{"compound": "Ag1 Cr4 Mn1 Se8", "space_group": "F-43m", "method": "r²SCAN", "formation energy [eV atom⁻¹]": -0.78}
{"compound": "Fe1 In1 Rh2", "space_group": "P4/mmm", "system": "P4/mmm order with 33% unlike pairs", "method": "GGA-PBEsol", "relative energy E_rel (reference: Fm-3m ordering) [meV per atom]": -5.711}
{"compound": "Si1 Ta1 V1", "space_group": "P4/nmm", "method": "MS-B86bl", "formation energy [eV atom⁻¹]": -0.56}
{"compound": "Co4 Cu1 Sc3", "space_group": "R-3m", "method": "SevenNet-0 (machine-learned potential)", "lowest q = 0 optical phonon frequency ν_opt (minus sign if imaginary) [cm⁻¹]": 83.40}
{"compound": "Ca2 Lu1 Ni7 P3", "space_group": "I-4m2", "method": "GGA-PBEsol", "formation energy [eV atom⁻¹]": -0.72}
{"compound": "Hf1 O4 Pt1", "space_group": "Cmmm", "system": "started as P2/m", "method": "rev-vdW-DF2", "relative energy vs. the I41md polymorph [meV per atom]": -17.98}
{"compound": "In1 Ni3 Pd3 Sn1", "space_group": "Pm", "system": "+2% biaxial strain in the (010) plane, other dimensions held", "method": "r²SCAN", "average DOS within approximately ±0.2 eV of the Fermi level [states/eV per atom]": 0.748, "ΔE vs. the undeformed cell [meV per atom]": 12.33, "⟨σ∥⟩ (tension positive) [GPa]": 6.615}
{"compound": "Ag3 La4 Pd1", "space_group": "Pmm2", "system": "+1.5% biaxial strain in the (001) plane, other dimensions held", "method": "r²SCAN", "average DOS within approximately ±0.2 eV of the Fermi level [states/eV per atom]": 0.910, "ΔE vs. the undeformed cell [meV per atom]": 4.120, "⟨σ∥⟩ (tension positive) [GPa]": 1.550}
{"compound": "Bi1 Ca2 O6 Os1", "space_group": "R-3", "method": "MACE-MPA-0 (machine-learned potential)", "isotropic shear modulus μ (Hill approximation) [GPa]": 46.58, "VRH Young's modulus [GPa]": 123.4, "single-crystal elastic constant C11 [GPa]": 206.2, "single-crystal elastic constant C12 [GPa]": 103.9, "single-crystal elastic constant C13 [GPa]": 79.37, "single-crystal elastic constant C33 [GPa]": 145.1}
{"compound": "AlGaO3", "space_group": "C2/c", "system": "+0.8% biaxial strain in the (001) plane", "method": "r²SCAN", "first-shell Ga bond distance (max.) [Å]": 1.891, "strain perpendicular to the (001) plane [%]": -0.618}
{"compound": "Au1 C1 N1 O1", "space_group": "Cmcm", "method": "MS0", "me* [m0]": 0.75}
{"compound": "Sb1 U1", "space_group": "P63/mmc", "system": "started as wurtzite", "method": "r²SCAN", "remark": "doubtful", "isotropic shear modulus μ (Hill approximation) [GPa]": 7.09, "VRH Young's modulus [GPa]": 19.31, "Poisson's ratio (Hill)": 0.362}
{"compound": "Ca2TeCl2", "space_group": "P-3m1", "method": "HSE06+D3(BJ)", "average volume per atom [Å^3/atom]": 26.8}
{"compound": "Pt1 S8 Zr3", "space_group": "P-3m1", "method": "HSE06+D3", "average volume per atom [Å^3/atom]": 22.0}
{"compound": "Cd1 Se4 Ti1 Zn1", "space_group": "I-4", "method": "PET-OMat-S (machine-learned potential)", "single-crystal elastic constant C44 [GPa]": 15.65, "Poisson's ratio (Hill)": 0.285, "vL (polycrystal) [km s⁻¹]": 2.974, "transverse elastic wave velocity in the polycrystal [km s⁻¹]": 1.631, "Debye temperature (elastic) [K]": 179.1}
{"compound": "ε-MoO3", "system": "-1.5% uniaxial strain along [100]", "method": "r2SCAN+rVV10", "first-shell Mo bond distance (max.) [Å]": 1.940, "mean strain normal to the load axis [%]": 0.438}